[r2SCAN+SOC] trigonal Nb3V3C2N4 in P3m1 (remark: doubtful: it includes the strain energy of another functional's geometry): formation enthalpy = -0.96 eV atom⁻¹